First-principles data

When α-Bi2SeO5 ((001) biaxial strain, ε_∥ = +4.5%, ε_⊥ = 0) is calculated with r2SCAN+D3(BJ), the softest optical mode frequency at q = 0 (negative if unstable) is 11.36 1/cm.
When VPd3Se4 [P-43m] (with the lattice vectors of VNi3Se4) is calculated with GGA-PBEsol, the softest optical mode frequency at q = 0 (negative if unstable) is 34.97 1/cm.
We ran r2SCAN meta-GGA on Ga3NAs2 [P3m1] and found that its mean density of states in a window of roughly ±0.2 eV centred on E_F is 0.080 states/eV per atom.
When BaSnTeO6 [P-6c2] is calculated with SevenNet-l3i5 (machine-learned potential) (remark: without LO-TO splitting), the ω_max(Γ) is 643 1/cm.
When AlPS3 [C2/m] is calculated with PET-OMAD-S+D3(BJ) (machine-learned potential), the mean atomic volume is 20 Å^3/atom.
When Ga3AlP2As2 [Pmm2] (pressure: 0.5 GPa) is calculated with r2SCAN meta-GGA (remark: without LO-TO splitting), the ω_max(Γ) is 431 1/cm.
When Gd2In2Se5S [Cm] is calculated with r2SCAN+D3(BJ), the mean atomic volume is 28 Å^3/atom.
We ran AK13 on In2TeS [Pmn2_1] (uniaxial [001] strain of +1.2%) and found that its calculated minimum vertical band gap is 1.646 eV.
When Ti2CuHg [P4/mmm] is calculated with HSE06 hybrid DFT, the calculated E_g is 0.0 eV.
When KLiPdO2 [C2/m] is calculated with r2SCAN meta-GGA (remark: doubtful), the hole eff. mass (directional harmonic avg.) is 2.364 m₀.
When Li2NaTaS4 [P-42m] (under biaxial strain of +3% in the (001) plane) is calculated with evGW@r2SCAN, the calculated E_g is 6.7 eV.
When HgRhF6 [R-3] is calculated with SevenNet-l3i5 (machine-learned potential), the softest optical mode frequency at q = 0 (negative if unstable) is 94.25 1/cm.
We ran SevenNet-l3i5 (machine-learned potential) on Ge2As2O [Cmc2_1] and found that its formation energy from the elements is -0.4 eV per atom.
We ran MS0 on CaAg2GeS4 [I222] (uniaxial [100] strain of -0.75%) and found that its calculated minimum vertical band gap is 1.116 eV.
When Hf2Pb [Cmcm] is calculated with GGA-PBEsol, the mean atomic volume is 22 Å^3/atom.
We ran r2SCAN meta-GGA on Ni3In2Bi [P-6m2] (remark: doubtful) and found that its mean density of states in a window of roughly ±0.2 eV centred on E_F is 0.417 states/eV per atom.